Computed values

Compound, Symmetry, Case, Functional, Remark, Specific surface energy [J/m2]
Cd3UO6, P21/c, (111) surface, r2SCAN, -, 0.95
Ti2IrB2, Pnnm, (201) surface, r2SCAN, -, 2.91
LiNi4O5(101) surface, C2/m, -, r2SCAN, -, 0.97
(NH4)2PtCl6(331) surface, Fm-3m, -, r2SCAN+rVV10, perhaps lowered by a distortion, 0.22
Ba2La2Se5(010) surface, Cmce, -, r2SCAN, -, 0.56
Sc4SnO(100) surface, C2/c, -, r2SCAN, -, 1.13
PbPtTe(110) surface, P213, -, r2SCAN, -, 0.61
NiRh3Cd2(10-11) surface, R-3m, spin-paired calculation, r2SCAN, -, 1.62
ScGe2(151) surface, Cmcm, -, r2SCAN, -, 1.13
Mn5Sn7(111) surface, I4mm, -, r2SCAN, -, 0.71
Cu2SiS3, Cmc21, (100) surface, r2SCAN+rVV10, -, 0.42
ZnHfN2, Pna21, (001) surface, r2SCAN+rVV10, may be polar, 2.18
Rb6AlSb3, P21/m, (10-1) surface, r2SCAN+rVV10, -, 0.26
CdSnBiSb(11-23) surface, R3m, -, r2SCAN+rVV10, -, 0.42
V5C2(150) surface, C2/m, -, r2SCAN, -, 3.18
Hf3Ni4Ge4, Immm, "(121) surface, no spin", r2SCAN, -, 1.63
In6Te7(001) surface, P21/m, -, r2SCAN+rVV10, -, 0.28
In2GeTe(110) surface, I-42d, -, r2SCAN, -, 0.45
SrWN3(010) surface, P1, -, r2SCAN, may be polar, 1.22
HfZr4N4(001) surface, I4/m, -, r2SCAN+rVV10, -, 1.82
InAl3Sb4, P-43m, (210) surface, r2SCAN+rVV10, -, 0.83
TiMnGe, P-62m, (11-21) surface, r2SCAN, -, 1.68
Zn16PSe15(001) surface, Cm, -, r2SCAN, -, 0.38
La2MgAl3(0001) surface, R-3m, -, r2SCAN+rVV10, -, 1.34
Rb3ScV2O8, P-3m1, (0001) surface, r2SCAN, -, 0.34
TaNbC(0001) surface, P3m1, -, r2SCAN, -, 2.88
RhBiSb(001) surface, P21/c, -, r2SCAN, -, 0.86
ordered Zr0.75Ti0.25O2(211) surface, P-1, -, r2SCAN, -, 1.14
Mn6Co5Ge, Imm2, (132) surface, r2SCAN, -, 2.20
AgTe5, Cmcm, (021) surface, r2SCAN, -, 0.22
HoHg3(0001) surface, P63/mmc, -, r2SCAN, -, 0.74
YPd2In2(012) surface, P21/m, -, r2SCAN, -, 1.12